Calculated properties

gaseous RhO (name: rhodium monoxide) was studied in ωB97M-V//ωB97X-D3(BJ) (remark: not checked against measurements; unsure, as CCSD(T) disagrees; may be wrong, to judge by measurements), where its AEA equals 1.20 eV.

Within B2GP-PLYP-D3(BJ)//ωB97X-D3(BJ), gaseous SbH2(iPr) (name: dihydrido(isopropyl)antimony) (remark: not checked against measurements; the ion is at best metastable) is found to have an AEA of -0.70 eV and a vertical electron detachment energy of the anion of 0.45 eV.

gaseous Mo(CF3)Cl5 (name: pentachloro(trifluoromethyl)molybdenum) was studied in ωB97M-V//ωB97X-D3(BJ) (remark: not checked against measurements; far from the other functionals), where its AEA equals 4.81 eV and its vertical electron detachment energy of the anion equals 4.98 eV.

Within ωB97M-V//ωB97X-D3(BJ), gaseous (CH3)3CCO2 (remark: not checked against measurements) is found to have an AEA of 3.34 eV.

Within ωB97M-V//ωB97X-D3(BJ), gaseous Fe(CO)3(NH3) (name: amminetricarbonyliron) (remark: not checked against measurements; spin-contaminated) is found to have an AEA of 0.44 eV and a vertical electron detachment energy of the anion of 1.01 eV.

Within r²SCAN-D4//ωB97X-D3(BJ), gaseous ZrClBr (name: bromochlorozirconium) (remark: not checked against measurements; a ground state's spin is unsure) is found to have an AEA of 1.37 eV and a vertical electron detachment energy of the anion of 1.42 eV.

Within r²SCAN-D4//ωB97X-D3(BJ), gaseous BFBr2 (name: dibromofluoroborane) (remark: not checked against measurements) is found to have an AEA of 0.68 eV and a vertical electron detachment energy of the anion of 2.07 eV.

Within r²SCAN-D4//ωB97X-D3(BJ), gaseous Cu(acac)(CNMe) (name: (acetylacetonato)(methyl isocyanide)copper) (remark: not checked against measurements; the ion is at best metastable; a dipole-bound anion wouldn't show in this basis) is found to have an AEA of 0.12 eV.

gaseous SbMe(NCO) (name: (isocyanato)(methyl)antimony) was studied in ωB97M-V//ωB97X-D3(BJ) (remark: not checked against measurements), where its AEA equals 1.52 eV.

Within PBE0-D3(BJ)//ωB97X-D3(BJ), gaseous CuCl(CNMe) (name: chloro(methyl isocyanide)copper) (remark: not checked against measurements) is found to have an AEA of 0.59 eV and a vertical electron detachment energy of the anion of 1.38 eV.

Within CCSD(T)//ωB97X-D3(BJ), gaseous RuH3 (name: ruthenium trihydride) (remark: not checked against measurements; a ground state's spin is unsure) is found to have an AEA of 1.10 eV and a vertical electron detachment energy of the anion of 1.08 eV.

Within CCSD(T)//ωB97X-D3(BJ), gaseous SiF3I (name: trifluoroiodosilane) (remark: not checked against measurements) is found to have an AEA of 0.64 eV and a vertical electron detachment energy of the anion of 2.54 eV.